Crystal, Symmetry, System, Functional, Remark, Result
Rb2AgNbSe4, "Fddd, No. 70", -, HSE06, -, calculated least direct gap 2.65 eV
Ba2Cd2(PO4)2(SeO3), P21/c, -, r2SCAN, -, shear modulus 17 GPa; Young's modulus 46 GPa
Ba2InGaO5, "Imma, No. 74", -, HSE06, -, calculated band gap 2.94 eV
Ti2BeSi2, "P4/mbm, No. 127", (201) surface plane, r2SCAN, "on (201), O next to Ti, H to Si and Ti", barrier to splitting adsorbed H2O in r2SCAN 0.58 eV; transition-state energy for splitting H2O in r2SCAN -0.387 eV
Mg11Mn2O13, P-1, -, r2SCAN+U, -, volume 9.6 Å³/atom
ZrPtCu4, "F-43m, No. 216", -, the RPA on formation and cohesion (on r2SCAN's orbitals), -, cohesive energy by the RPA 4.50 eV per atom
LaAu7Zn5, "Imm2, No. 44", -, r2SCAN, -, magnetic moment 0.00 μB/atom
NaAu4In2, I4/mmm, (112) surface, r2SCAN, -, surface energy 0.52 J/m2
NaLaS2, "I4_1/amd, No. 141", -, r2SCAN+rVV10, -, shear modulus 28 GPa; Young's modulus 71 GPa
monoclinic Y2MoO6, -, "neutral molybdenum vacancy defect (Vac_Mo), Mo-rich", r2SCAN, -, formation energy 12.68 eV
Sr4GeN4, "C2/c, No. 15", (13-3) surface plane, r2SCAN, perhaps lowered by a distortion, surface energy 0.80 J/m2
Cu2CdSiTe2S2, Fmm2, -, HSE06, -, calculated least direct gap 1.25 eV; calculated band gap with spin-orbit coupling 1.13 eV
BaZnO2, "P3_121, No. 152", -, "r2SCAN, without spin-orbit coupling, over all directions", -, electron effective mass 0.40 m_e
Bi2Sn3Te6, "R-3m, No. 166", (0001) surface plane, the study of adsorption in HSE06+D4 (starting from r2SCAN's structures), -, adsorption energy of O by HSE06+D4 2.11 eV; adsorption energy of S by HSE06+D4 0.77 eV; adsorption energy of O less that of S by HSE06+D4 1.339 eV
Cd2TeSe, P-4m2, -, r2SCAN+rVV10, -, density 5.70 g/cm³; energy above competing phases 14 meV/atom; cohesive energy 2.56 eV/atom
Cu2HgSnTe2S2, "P1, No. 1", (1-11) surface plane, r2SCAN+rVV10, may be polar, surface energy 0.46 J/m2